First-principles data

Within SevenNet-0 (machine-learned potential), LuPrSn₆ (No. 123) is found to have a formation energy of -0.4 eV/atom.
Within PBEsol, CuZnO2 (P3m1) is found to have a formation energy of -0.9 eV/atom.
Cs₃RbF₄ (No. 65) was studied in PBE, where its formation energy equals -2.6 eV/atom.
Mo3ReS6Se2 (P3m1) was studied in r²SCAN+D3(BJ), where its formation energy equals -0.8 eV/atom.
δ′-NbN (P63/mmc) (started as NiAs type) was studied in PBE, where its formation energy equals -1.0 eV/atom. Experiment gives NbN (phase not stated) a formation enthalpy of -235.1 kJ/mol (298 K).
Within LDA, Sn₂SSe (No. 38) (remark: doubtful: it includes the strain energy of another functional's geometry) is found to have a formation energy of -0.5 eV/atom.
Within PBE, TiNb₃Ru₈Al₄ (No. 166) is found to have a formation energy of -0.7 eV/atom.
YCuOTe (No. 25) was studied in PBEsol, where its formation energy equals -1.5 eV/atom.
Within LAK, BaSrPt₂O₆ (No. 187) (remark: doubtful: it includes the strain energy of another functional's geometry) is found to have a formation energy of -1.7 eV/atom.
Sc₂GeSiO₇ (No. 8) was studied in revTPSS (remark: doubtful: it includes the strain energy of another functional's geometry), where its formation energy equals -2.9 eV/atom.
EuRh₂As₂ (No. 139) was studied in MACE-MPA-0 (machine-learned potential), where its formation energy equals -0.8 eV/atom.
Within PBE+D3(BJ), InGa3Sb2As2 (Amm2) is found to have a formation energy of -0.2 eV/atom.